MoP(10-10)/AlAs(110) Schottky contact by r²SCAN+rVV10 with HSE06 band edges (remark: this method failed a lab check: a barrier's change between two metals on one substrate) → electron barrier 0.743 eV, hole barrier 1.24 eV
Fm-3m Co2MnSi(110) on Cmc21 Bi2SiO5(110) by r²SCAN+rVV10 with HSE06 band edges (remark: this method failed a lab check: a barrier's change between two metals on one substrate) → electron barrier 1.22 eV, hole barrier 2.51 eV
tetragonal YSi<sub>2</sub>(101)/CaSnF<sub>6</sub>(01-12) Schottky contact by r²SCAN+rVV10 with HSE06 band edges (remark: this method failed a lab check: a barrier's change between two metals on one substrate) → electron barrier 1.09 eV, hole barrier 6.88 eV
Ag(110)/monolayer antimonene by r²SCAN+rVV10 with HSE06 band edges (remark: this method failed a lab check: a barrier's change between two contacts, against spectra) → electron barrier 0.629 eV, hole barrier 0.840 eV
V<sub>2</sub>AlC(0001)/BaMg<sub>2</sub>Sb<sub>2</sub>(0001) Schottky contact by r²SCAN+rVV10 with HSE06 band edges (remark: this method failed a lab check: a barrier's change between two metals on one substrate) → electron barrier 0.227 eV, hole barrier 0.939 eV
SrAg<sub>5</sub>(10-10)/hexagonal MoS<sub>2</sub>(0001) Schottky contact, lattice match 2 by r²SCAN+rVV10 with HSE06 band edges (remark: this method failed a lab check: a barrier's change between two metals on one substrate) → electron barrier 0.445 eV, hole barrier 1.00 eV
P63/mmc Ti(10-10) on I4/mmm Sr4P2O(001), fit 2 by r²SCAN+rVV10 with HSE06 band edges (remark: this method failed a lab check: a barrier's change between two metals on one substrate) → electron barrier 0.0366 eV, hole barrier 1.87 eV
Re(0001)/Gd<sub>2</sub>Ti<sub>2</sub>O<sub>7</sub>(110) Schottky contact by r²SCAN+rVV10 with HSE06 band edges (remark: this method failed a lab check: a barrier's change between two metals on one substrate; 4f levels left out) → electron barrier 0.789 eV, hole barrier 3.70 eV
ThIr<sub>5</sub>(0001)/GeF<sub>2</sub>(101) Schottky contact by r²SCAN+rVV10 with HSE06 band edges (remark: this method failed a lab check: a barrier's change between two metals on one substrate) → electron barrier 2.37 eV, hole barrier 2.78 eV
Sr<sub>2</sub>Ru<sub>3</sub>O<sub>10</sub>(10-1)/tetragonal BaTiO<sub>3</sub>(100) Schottky contact by r²SCAN+rVV10 with HSE06 band edges (remark: this method failed a lab check: a barrier's change between two metals on one substrate) → electron barrier 1.74 eV, hole barrier 1.54 eV
Ni(111)/rutile-type SiO<sub>2</sub>(100) by r²SCAN+rVV10 with HSE06 band edges → electron barrier 3.61 eV; vs experiment: Ni on SiO2 (amorphous): Schottky barrier for electrons 3.6 eV (film, relative to Al barrier taken as 3.2 eV, MOS C-V flatband voltage)
ZrN(100)/monolayer SnSe<sub>2</sub> by r²SCAN+rVV10 with HSE06 band edges (remark: the sheet didn't stay whole; this method failed a lab check: a barrier's change between two contacts, against spectra) → electron barrier -0.0298 eV, hole barrier 1.46 eV
Ni(001) on HfO2(−111) (baddeleyite structure) by r²SCAN+rVV10 with HSE06 band edges → electron barrier 2.06 eV; vs experiment: Ni on HfO2: Schottky barrier for electrons 3.4 eV (ALD film on (100) Si, internal photoemission)
PtGe2 on CdZnTe2(110) by r²SCAN with HSE06 band edges (remark: this method failed a lab check: a barrier's change between two contacts on one III–V crystal; this method failed a lab check: a barrier's change between two nitrides or other such compounds on Si or Ge) → electron barrier 0.727 eV, hole barrier 0.750 eV
YGa<sub>2</sub>(0001)/hexagonal BN(0001) Schottky contact by r²SCAN+rVV10 with HSE06 band edges (remark: this method failed a lab check: a barrier's change between two metals on one substrate) → electron barrier 0.918 eV, hole barrier 4.60 eV
monolayer MoTe2 on TiS2 by r²SCAN+rVV10 with HSE06 band edges (remark: this method failed a lab check: a barrier's change between two contacts, against spectra) → electron barrier 1.38 eV, hole barrier 0.000582 eV
Ti<sub>3</sub>AlN(110)/Sc<sub>2</sub>Te<sub>3</sub>(001) Schottky contact by r²SCAN+rVV10 with HSE06 band edges (remark: this method failed a lab check: a barrier's change between two metals on one substrate) → electron barrier 0.162 eV, hole barrier 0.166 eV
Ru(10-11)/cubic C(100) Schottky contact by r²SCAN+rVV10 with HSE06 band edges (remark: this method failed a lab check: a barrier's change between two metals on one substrate) → electron barrier 4.37 eV, hole barrier 0.935 eV
Sb<sub>2</sub>Te(0001)/CeO<sub>2</sub>(111) Schottky contact by r²SCAN+rVV10 with HSE06 band edges (remark: this method failed a lab check: a barrier's change between two metals on one substrate) → electron barrier 1.08 eV, hole barrier 2.40 eV
CoPt(001)/MgCN<sub>2</sub>(01-12) Schottky contact by r²SCAN+rVV10 with HSE06 band edges (remark: this method failed a lab check: a barrier's change between two metals on one substrate) → electron barrier 2.31 eV, hole barrier 2.72 eV
TiN(100)/SrTiN<sub>2</sub>(001) Schottky contact by r²SCAN+rVV10 with HSE06 band edges (remark: this method failed a lab check: a barrier's change between two metals on one substrate) → electron barrier 0.239 eV, hole barrier 1.68 eV
TaN(10-11) [P-6m2]/LaCuO<sub>2</sub>(01-12) Schottky contact by r²SCAN+rVV10 with HSE06 band edges (remark: this method failed a lab check: a barrier's change between two metals on one substrate) → electron barrier 0.693 eV, hole barrier 3.12 eV
Ta<sub>3</sub>B<sub>2</sub>(110)/t-HfO<sub>2</sub>(100) Schottky contact by r²SCAN+rVV10 with HSE06 band edges (remark: this method failed a lab check: a barrier's change between two metals on one substrate) → electron barrier 1.93 eV, hole barrier 4.38 eV
Ag<sub>2</sub>F(10-10)/CaSe(100) Schottky contact by r²SCAN+rVV10 with HSE06 band edges (remark: this method failed a lab check: a barrier's change between two metals on one substrate) → electron barrier 2.06 eV, hole barrier 0.784 eV